{"formula": "FeRh4Ge2", "sg": "R-3m, no. 166", "xc": "r²SCAN", "interband part of Im ε(ω) at a photon energy of 3 eV": 17, "interband part of Im ε(ω) at a photon energy of 5 eV": 7.7}
{"formula": "BaAu3In4", "sg": "P4/mmm, no. 123", "xc": "r²SCAN", "interband part of Im ε(ω) at a photon energy of 0.5 eV": 38, "interband part of Im ε(ω) at a photon energy of 0.75 eV": 43, "interband part of Im ε(ω) at a photon energy of 1 eV": 35, "interband part of Im ε(ω) at a photon energy of 1.25 eV": 35, "interband part of Im ε(ω) at a photon energy of 1.5 eV": 24, "interband part of Im ε(ω) at a photon energy of 2 eV": 17}
{"formula": "LaGa3", "sg": "C2/m, no. 12", "xc": "r²SCAN", "interband part of Im ε(ω) at a photon energy of 3 eV": 19, "interband part of Im ε(ω) at a photon energy of 5 eV": 9.1}
{"formula": "Hf5GaSb3", "sg": "P6_3/mcm, no. 193", "xc": "r²SCAN", "interband part of Im ε(ω) at a photon energy of 3 eV": 13, "interband part of Im ε(ω) at a photon energy of 5 eV": 12}
{"formula": "Rh4Sn3P", "sg": "Pm", "xc": "r²SCAN", "interband part of Im ε(ω) at a photon energy of 0.5 eV": 25, "interband part of Im ε(ω) at a photon energy of 0.75 eV": 16, "interband part of Im ε(ω) at a photon energy of 1 eV": 21, "interband part of Im ε(ω) at a photon energy of 1.25 eV": 24, "interband part of Im ε(ω) at a photon energy of 1.5 eV": 19, "interband part of Im ε(ω) at a photon energy of 2 eV": 20}
{"formula": "La2PdSb2", "sg": "P6_3mc, no. 186", "xc": "r²SCAN+rVV10", "interband part of Im ε(ω) at a photon energy of 0.5 eV": 0.06, "interband part of Im ε(ω) at a photon energy of 0.75 eV": 1.0, "interband part of Im ε(ω) at a photon energy of 1 eV": 7.9, "interband part of Im ε(ω) at a photon energy of 1.25 eV": 24, "interband part of Im ε(ω) at a photon energy of 1.5 eV": 21, "interband part of Im ε(ω) at a photon energy of 2 eV": 12}
{"formula": "TaNb2Ru5", "sg": "Pbam", "xc": "r²SCAN", "interband part of Im ε(ω) at a photon energy of 0.5 eV": 67, "interband part of Im ε(ω) at a photon energy of 0.75 eV": 52, "interband part of Im ε(ω) at a photon energy of 1 eV": 39, "interband part of Im ε(ω) at a photon energy of 1.25 eV": 28, "interband part of Im ε(ω) at a photon energy of 1.5 eV": 29, "interband part of Im ε(ω) at a photon energy of 2 eV": 34}
{"formula": "Ta5Nb7", "sg": "Cmmm", "xc": "r²SCAN", "interband part of Im ε(ω) at a photon energy of 3 eV": 19, "interband part of Im ε(ω) at a photon energy of 5 eV": 22}
{"formula": "NiRhGa2", "sg": "P4/mmm", "xc": "r²SCAN", "interband part of Im ε(ω) at a photon energy of 0.5 eV": 36, "interband part of Im ε(ω) at a photon energy of 0.75 eV": 34, "interband part of Im ε(ω) at a photon energy of 1 eV": 30, "interband part of Im ε(ω) at a photon energy of 1.25 eV": 23, "interband part of Im ε(ω) at a photon energy of 1.5 eV": 16, "interband part of Im ε(ω) at a photon energy of 2 eV": 12}
{"formula": "SrY3Ir8", "sg": "R3m", "xc": "r²SCAN", "interband part of Im ε(ω) at a photon energy of 3 eV": 15, "interband part of Im ε(ω) at a photon energy of 5 eV": 5.6}
{"formula": "Zr3InB", "sg": "Pm-3m, no. 221", "xc": "r²SCAN", "interband part of Im ε(ω) at a photon energy of 3 eV": 18, "interband part of Im ε(ω) at a photon energy of 5 eV": 6.5}
{"formula": "Nb2Fe5SiB2", "sg": "P4/mbm, no. 127", "xc": "r²SCAN", "interband part of Im ε(ω) at a photon energy of 0.5 eV": 12, "interband part of Im ε(ω) at a photon energy of 0.75 eV": 13, "interband part of Im ε(ω) at a photon energy of 1 eV": 24, "interband part of Im ε(ω) at a photon energy of 1.25 eV": 23, "interband part of Im ε(ω) at a photon energy of 1.5 eV": 26, "interband part of Im ε(ω) at a photon energy of 2 eV": 27}
{"formula": "Lu3Cu3Ga8", "sg": "Immm", "xc": "r²SCAN", "interband part of Im ε(ω) at a photon energy of 3 eV": 21, "interband part of Im ε(ω) at a photon energy of 5 eV": 7.9}
{"formula": "Ti3NbGa2", "sg": "P4/mmm", "xc": "r²SCAN", "interband part of Im ε(ω) at a photon energy of 0.5 eV": 39, "interband part of Im ε(ω) at a photon energy of 0.75 eV": 41, "interband part of Im ε(ω) at a photon energy of 1 eV": 36, "interband part of Im ε(ω) at a photon energy of 1.25 eV": 31, "interband part of Im ε(ω) at a photon energy of 1.5 eV": 27, "interband part of Im ε(ω) at a photon energy of 2 eV": 27}
{"formula": "Ba2Pt4GeAs3", "sg": "P-4m2, no. 115", "xc": "r²SCAN", "interband part of Im ε(ω) at a photon energy of 0.5 eV": 63, "interband part of Im ε(ω) at a photon energy of 0.75 eV": 29, "interband part of Im ε(ω) at a photon energy of 1 eV": 22, "interband part of Im ε(ω) at a photon energy of 1.25 eV": 19, "interband part of Im ε(ω) at a photon energy of 1.5 eV": 16, "interband part of Im ε(ω) at a photon energy of 2 eV": 11}
{"formula": "Y6RhP2S3", "sg": "C2/m, no. 12", "xc": "r²SCAN", "interband part of Im ε(ω) at a photon energy of 0.5 eV": 45, "interband part of Im ε(ω) at a photon energy of 0.75 eV": 31, "interband part of Im ε(ω) at a photon energy of 1 eV": 14, "interband part of Im ε(ω) at a photon energy of 1.25 eV": 9.1, "interband part of Im ε(ω) at a photon energy of 1.5 eV": 6.7, "interband part of Im ε(ω) at a photon energy of 2 eV": 7.2}
{"formula": "Mg4GaSi3", "sg": "Pmm2, no. 25", "xc": "r²SCAN", "interband part of Im ε(ω) at a photon energy of 0.5 eV": 33, "interband part of Im ε(ω) at a photon energy of 0.75 eV": 12, "interband part of Im ε(ω) at a photon energy of 1 eV": 11, "interband part of Im ε(ω) at a photon energy of 1.25 eV": 11, "interband part of Im ε(ω) at a photon energy of 1.5 eV": 10, "interband part of Im ε(ω) at a photon energy of 2 eV": 14}
{"formula": "Li5ScSn6", "sg": "P2/m, no. 10", "xc": "r²SCAN", "interband part of Im ε(ω) at a photon energy of 3 eV": 11, "interband part of Im ε(ω) at a photon energy of 5 eV": 6.0}
{"formula": "Y2Rh4GaSi3", "sg": "P-4m2, no. 115", "xc": "r²SCAN", "interband part of Im ε(ω) at a photon energy of 3 eV": 9.7, "interband part of Im ε(ω) at a photon energy of 5 eV": 7.2}
{"formula": "Ag5TeO4", "sg": "C2/m", "xc": "r²SCAN", "interband part of Im ε(ω) at a photon energy of 3 eV": 4.5, "interband part of Im ε(ω) at a photon energy of 5 eV": 3.9}
{"formula": "Ca2GaAl7", "sg": "P4mm", "xc": "r²SCAN", "interband part of Im ε(ω) at a photon energy of 3 eV": 27, "interband part of Im ε(ω) at a photon energy of 5 eV": 4.2}
{"formula": "TiRhPtGa", "sg": "I-4m2", "xc": "r²SCAN", "interband part of Im ε(ω) at a photon energy of 0.5 eV": 44, "interband part of Im ε(ω) at a photon energy of 0.75 eV": 35, "interband part of Im ε(ω) at a photon energy of 1 eV": 29, "interband part of Im ε(ω) at a photon energy of 1.25 eV": 25, "interband part of Im ε(ω) at a photon energy of 1.5 eV": 21, "interband part of Im ε(ω) at a photon energy of 2 eV": 24}
{"formula": "Sc5ZnSn3", "sg": "P6_3/mcm, no. 193", "xc": "r²SCAN", "interband part of Im ε(ω) at a photon energy of 3 eV": 10, "interband part of Im ε(ω) at a photon energy of 5 eV": 11}
{"formula": "Nb2RuB2", "sg": "Immm, no. 71", "xc": "r²SCAN", "interband part of Im ε(ω) at a photon energy of 0.5 eV": 92, "interband part of Im ε(ω) at a photon energy of 0.75 eV": 62, "interband part of Im ε(ω) at a photon energy of 1 eV": 43, "interband part of Im ε(ω) at a photon energy of 1.25 eV": 31, "interband part of Im ε(ω) at a photon energy of 1.5 eV": 25, "interband part of Im ε(ω) at a photon energy of 2 eV": 21}
{"formula": "Ti5In", "sg": "P-62m, no. 189", "xc": "r²SCAN", "interband part of Im ε(ω) at a photon energy of 3 eV": 15, "interband part of Im ε(ω) at a photon energy of 5 eV": 5.4}
{"formula": "Pt3Bi2Te2", "sg": "C2/m", "xc": "r²SCAN", "interband part of Im ε(ω) at a photon energy of 3 eV": 12, "interband part of Im ε(ω) at a photon energy of 5 eV": 7.6}
{"formula": "V2Ni9As", "sg": "P4/mmm, no. 123", "xc": "r²SCAN", "interband part of Im ε(ω) at a photon energy of 3 eV": 19, "interband part of Im ε(ω) at a photon energy of 5 eV": 7.1}
{"formula": "Sr3Ni2As3", "sg": "Cmcm, no. 63", "xc": "r²SCAN", "interband part of Im ε(ω) at a photon energy of 3 eV": 7.3, "interband part of Im ε(ω) at a photon energy of 5 eV": 7.1}
{"formula": "Sr2Ca6Ni", "sg": "Fm-3m, no. 225", "xc": "r²SCAN", "interband part of Im ε(ω) at a photon energy of 3 eV": 2.9, "interband part of Im ε(ω) at a photon energy of 5 eV": 1.9}
{"formula": "Ag6Zn6In", "sg": "P6/mmm, no. 191", "xc": "r²SCAN", "interband part of Im ε(ω) at a photon energy of 0.5 eV": 83, "interband part of Im ε(ω) at a photon energy of 0.75 eV": 81, "interband part of Im ε(ω) at a photon energy of 1 eV": 71, "interband part of Im ε(ω) at a photon energy of 1.25 eV": 59, "interband part of Im ε(ω) at a photon energy of 1.5 eV": 42, "interband part of Im ε(ω) at a photon energy of 2 eV": 20}
{"formula": "Sr3Au4Sn2", "sg": "C2/m", "xc": "r²SCAN", "interband part of Im ε(ω) at a photon energy of 3 eV": 6.8, "interband part of Im ε(ω) at a photon energy of 5 eV": 5.4}
{"formula": "MgIr", "sg": "C2/m, no. 12", "xc": "r²SCAN", "interband part of Im ε(ω) at a photon energy of 0.5 eV": 17, "interband part of Im ε(ω) at a photon energy of 0.75 eV": 19, "interband part of Im ε(ω) at a photon energy of 1 eV": 16, "interband part of Im ε(ω) at a photon energy of 1.25 eV": 15, "interband part of Im ε(ω) at a photon energy of 1.5 eV": 16, "interband part of Im ε(ω) at a photon energy of 2 eV": 25}